We ran GGA-PBEsol on Hf replacing Ti (Hf_{Ti}) in Ti2IrRhNi2Al2 in P-4m2 (1/8 substitution) and found that its electronic density of states near the Fermi level (within about 0.4 eV) is 0.773 states/eV per atom.
We ran r²SCAN on Se replacing Cd (Se_{Cd}) in Cu2CdGeTe4 in I-42m (1/4 substitution) and found that its average distance from the dopant site to its 4 nearest neighbors is 3.005 Å and its volume change per atom is 0.577 %.
We ran r²SCAN on NiGeP3 in Cc and found that its cell parameter a is 5.279 Å, its length of lattice vector b is 10.64 Å and its unit cell dimension c is 6.134 Å.
We ran GGA-PBEsol on Ta replacing vanadium (Ta_{V}) in VFe4Au in F-43m (1/4 substitution) (remark: doubtful) and found that its cell parameter a is 6.641 Å, its average distance from the dopant site to its 16 nearest neighbors is 2.798 Å and its volume change per atom is 0.904 %.